Computed values

Compound  Symmetry  System  Method  Result
CdZnTe2  R3m  -  HSE06@PBE  calculated direct gap E_g,dir 1.328 eV
LaZrBr2  R3m  +1% (0001) biaxial strain  PBE+D3(BJ)  strain along the (0001) plane normal -0.555 %
Mn3Co2Al3  P-6m2  -  SevenNet-0 (machine-learned potential)  formation energy per atom -0.2 eV/atom
Ti2PbC MAX phase  -  -  DFT-PBEsol  near-Fermi-level density of states (DOS, window half-width ≈ 0.2 eV) 0.521 states/eV per atom
CsCl-type IrAl  -  -  WC  mean magnitude of the group velocity on the Fermi surface 4.548 10⁵ m/s
Eu3CrB7  Cmcm  -  PBE+U  maximum site-projected spin moment 6.660 μB
MnPtNi2  Pmm2  -0.8% (010) biaxial strain  DFT-PBE  net magnetization 1.2 Bohr magnetons per atom
NaBiS2 (sodium bismuth sulfide)  P4/mmm  at 1 gigapascals  DFT (r2SCAN)  volumetric change -1.559 %
GeSiO4  Cmmm  -1.6% [100] uniaxial strain  PET-OMAD-S (machine-learned potential)  strain energy 3.407 meV/atom; applied uniaxial stress (σ > 0 for tension) -8.091 GPa
InSe (indium monoselenide)  -  atomically thin sheet  DFT (r2SCAN)  conduction band minimum below the vacuum level 4.3 eV
WMoO4  Cmmm  -  DFT-PBE  volume per atom 11 A^3/atom
MnGeSSe  Pm  -  rev-vdW-DF2  formation energy per atom -0.3 eV/atom